Calculations on CaSn2Te3 (P-3m1) with r²SCAN+rVV10 yield a bulk modulus divided by modulus of rigidity of 1.61, a longitudinal wave speed cL of 3.79 km/s, a transverse wave speed cT of 2.21 km/s, a mean sound speed of 2.45 km/s, a characteristic Debye temperature Θ of 229 K and an amorphous limit of the lattice thermal conductivity of 0.45 W/m-K.
Calculations on InAuPd6 (P-6m2, hexagonal) with r²SCAN (remark: metallic, and in good metals electrons carry most of the heat) yield a bulk modulus divided by modulus of rigidity of 4.82, a longitudinal wave speed cL of 4.14 km/s, a transverse wave speed cT of 1.67 km/s, a mean sound speed of 1.89 km/s, a characteristic Debye temperature Θ of 224 K and an amorphous limit of the lattice thermal conductivity of 0.66 W/m-K.